| compound | case | theory | remark | result |
|---|---|---|---|---|
| clean (10-10) facet of AlN | ordered monolayer of the alcohol C18H38O (R-OH → RO* + H*, R = octadecyl, H* on a surface anion) | r2SCAN+rVV10 on rev-vdW-DF2 geometries | not checked against measurements; a small difference, which magnifies errors | differential reaction energy per molecule from 2.59 to 3.24 molecules/nm² (negative = favorable) -4.5 eV; differential reaction energy per molecule from 3.24 to 4.32 molecules/nm² (negative = favorable) -5.0 eV |
| hydroxylated m-HfO2(-111) surface with 2.3 nm⁻² terminal and 2.3 nm⁻² bridging OH | reaction O-H* + BCl3 → O-BCl2* + HCl (first ligand exchange), cell area 1.31 nm² | RPBE//r2SCAN+rVV10 | r2SCAN+rVV10 missed its lab check on barriers; a higher saddle may lie on the way; other bonds change too; the path ends above the lowest product, and the step's own rise may be far lower; the saddle may be that of another motion | overall ΔE‡ including the desorption step (greatest rise from any state to any that follows it) 0.54 eV |